compound, space group, case, theory, atomic volume [Å3/atom]
PbSnSb₂, "R3m, rhombohedral", P = 3 GPa, PET-MAD-S 1.6+D3(BJ) (machine-learned potential), 36
Sr3HfTi2O9, P4/mmm, +2.4% uniaxial strain along [001], r2SCAN, 13